Calculated properties

AlBN2 [Cm, No. 8] by DFT-LDA (remark: doubtful: it includes the strain energy of another functional's geometry) -> heat of formation -0.62 eV per atom
Sn4BNS2 [P-3m1, No. 164] by PET-OMat-S (machine-learned potential) -> bulk elastic modulus 31 GPa